Simulation summary

## Au2In4Sn (#107), under uniaxial strain of -1.2% in the [001] direction
DFT (r2SCAN) results
density of states within about 0.2 eV of the Fermi level: 0.417 states/eV per atom
energy relative to the unstrained cell: 0.538 meV/atom
uniaxial stress, positive in tension: -0.519 GPa

## Hg2Mg2S3Te (#99)
DFT (PBEsol) results
density of states within about 0.2 eV of the Fermi level: 0.184 states/eV per atom

## ZrGe (Pnma), at 2 GPa
OFR2 results
density of states within about 0.2 eV of the Fermi level: 0.237 states/eV per atom

## Rh2Pd2SbAs (#99), under uniaxial strain of +2% in the [110] direction
DFT (r2SCAN) results
density of states within about 0.2 eV of the Fermi level: 0.151 states/eV per atom
energy relative to the unstrained cell: 3.339 meV/atom
uniaxial stress, positive in tension: 3.128 GPa